Calculated properties

crystal & symmetry & case & theory & result & experiment \\
\hline
PNF$_{2}$ & Cmc2$_{1}$, no. 36 & - & r²SCAN+rVV10 & total magnetic moment per atom 0.00 μB/atom & - \\
In$_{3}$TiSe$_{3}$S$_{2}$ & P3, no. 143 & - & r²SCAN+rVV10 & calculated density 4.80 g/cm^3; ΔE vs. competing phases 20 meV/atom; E$_{coh}$ 3.94 eV atom⁻¹ & - \\
Y$_{8}$O$_{7}$(O$_{2}$)$_{5}$ & P$\bar{1}$, no. 2 & - & r²SCAN+rVV10 & shear modulus μ 62 GPa; Young's modulus 165 GPa & - \\
CaBe$_{2}$SiO$_{5}$ & P31c, no. 159 & - & r2SCAN meta-GGA & mean atomic volume 9.3 A^3/atom & - \\
hafnium titanium oxide (Hf$_{2}$TiO$_{6}$) & P2$_{1}$/c, no. 14 & - & r²SCAN0 & mean atomic volume 11.0 A^3/atom & - \\
Ga23SbB8N32 & P1 & - & HSE06 hybrid DFT & calculated SOC-corrected band gap 2.12 eV; calculated density 5.55 g/cm^3; ΔE vs. competing phases 260 meV/atom & - \\
SrAgCuGeS$_{4}$ & I$\bar{4}$, no. 82 & - & r²SCAN+rVV10 & bulk modulus 60 GPa & - \\
cadmium indium bismuth oxide (CdIn$_{39}$Bi$_{39}$O) & Pm, no. 6 & (001) facet & r²SCAN+rVV10 & γ$_{surf}$ 0.31 J/m² & - \\
Hf$_{2}$N$_{3}$H$_{2}$ & P6$_{3}$/mmc, no. 194 & (0001) facet & r²SCAN+D4 & γ$_{surf}$ 0.21 J/m² & - \\
lithium rhenium nitride (LiReN$_{2}$) & P6$_{3}$/mmc, no. 194 & - & HSE06 hybrid DFT & formation energy per atom -0.56 eV atom⁻¹ & - \\
chalcopyrite ZnSnAs$_{2}$ & - & - & r²SCAN+rVV10 & shear modulus μ 36 GPa; Young's modulus 90 GPa & Young's modulus 98 GPa \\
Eu2NiN & Cmcm & - & r2SCAN meta-GGA & mean atomic volume 19.1 A^3/atom & - \\
hafnium rhenium nitride (HfRe$_{3}$N$_{6}$) & P6$_{3}$/mcm, no. 193 & - & r2SCAN meta-GGA & formation energy per atom -0.55 eV atom⁻¹ & - \\
beryllium hafnium telluride (BeHfTe) & P$\bar{3}$m1, no. 164 & - & r2SCAN meta-GGA & shear modulus μ 29 GPa; Young's modulus 72 GPa & - \\
samarium tantalum carbide (SmTa$_{26}$C$_{27}$) & Fm$\bar{3}$m, no. 225 & - & r2SCAN meta-GGA & formation energy per atom -0.66 eV atom⁻¹ & - \\
K3CuS2 & R-3c & - & r²SCAN+rVV10 & total magnetic moment per atom 0.00 μB/atom & - \\
PdSiB$_{2}$O$_{6}$ & I$\bar{4}$2d, no. 122 & - & evGW0 & calculated energy band gap 5.23 eV & - \\
calcium palladium titanium oxide (CaPd$_{3}$Ti$_{4}$O$_{12}$) & Im$\bar{3}$, no. 204 & - & HSE06 hybrid DFT & formation energy per atom -2.34 eV atom⁻¹ & - \\
Mg2Sc2Sn2O9 & P-3c1 & - & HSE06 hybrid DFT & calculated energy band gap 4.81 eV & - \\
TlAgZnGeS$_{4}$ & I$\bar{4}$, no. 82 & - & HSE06 hybrid DFT & calculated energy band gap 2.12 eV & - \\
molybdenum gallium silicide (Mo$_{3}$GaSi$_{5}$) & C2, no. 5 & (201) facet & r2SCAN meta-GGA & WF 4.49 eV & - \\
mercury hafnium nitride (Hg$_{4}$Hf$_{5}$N$_{4}$) & R$\bar{3}$m, no. 166 & - & r2SCAN meta-GGA & formation energy per atom -1.17 eV atom⁻¹ & - \\
Sc$_{2}$TeSe$_{2}$ & R$\bar{3}$m, no. 166 & - & DD-RSH-CAM with spin-orbit coupling & calculated energy band gap 0.91 eV & - \\
strontium tin selenide (SrSn$_{3}$Se$_{4}$) & Pm, no. 6 & - & HSE06 hybrid DFT & calculated energy band gap 0.89 eV & - \\
Ti$_{5}$Si$_{2}$As$_{2}$ & Cmce, no. 64 & - & r2SCAN meta-GGA & calculated density 5.23 g/cm^3; ΔE vs. competing phases -45 meV/atom; E$_{coh}$ 5.25 eV atom⁻¹; Fermi-level density of states 0.34 per eV per atom & - \\
MnFe7Co3Al & Pmm2 & - & r2SCAN meta-GGA & formation energy per atom -0.17 eV atom⁻¹ & - \\
La9Si6O26 & P3 & - & HSE06 hybrid DFT & calculated smallest direct band-gap energy E$_{g}$,dir 1.79 eV & - \\
strontium lead tin telluride (Sr$_{3}$Pb$_{2}$SnTe$_{6}$) & C2/m, no. 12 & (10$\bar{1}$) facet & r2SCAN meta-GGA & ionization potential 4.54 eV & - \\
CaC$_{2}$-III & - & - & r²SCAN, without spin-orbit coupling, over all directions & conduction-band effective mass 0.52 m0 & - \\
SiB$_{6}$CP$_{6}$ & R3m, no. 160 & (11$\bar{2}$0) facet & r²SCAN+rVV10 & ionization potential 5.60 eV & - \\
copper vanadium molybdenum sulfide (CuVMoS$_{4}$) & P2$_{1}$/c, no. 14 & - & r2SCAN meta-GGA & formation energy per atom -0.89 eV atom⁻¹ & - \\
Er-Ni-In compound ErNiIn & P$\bar{6}$2m, no. 189 & - & r2SCAN meta-GGA & calculated density 9.73 g/cm^3; ΔE vs. competing phases 6 meV/atom; Fermi-level density of states 0.83 per eV per atom & - \\